Computed values

compound  system  functional  remark  density of atomic contacts across the interface between film-side Al and electrode-side Si [per nm²]  minimum distance between Al in the film and Si in the electrode [Å]  average Al(film)–Si(electrode) contact distance [Å]  density of atomic contacts across the interface between film-side Sc and electrode-side Si [per nm²]  minimum distance between Sc in the film and Si in the electrode [Å]  average Sc(film)–Si(electrode) contact distance [Å]
shorted parallel-plate capacitor made of (0001)-oriented WZ Al₀.₆₇Sc₀.₃₃N and (111)-oriented, silicon-terminated CoSi₂ electrodes  8 cation planes thick, ordered alloy with zigzag chains of the rarer cation, fluorite-type CoSi2 strained to fit the film, abrupt single-domain model, at the interface that the polarization points toward  r2SCAN+rVV10  not checked against measurements; an electrode reconstructed  7.2  2.64  2.67  9.6  2.71  3.05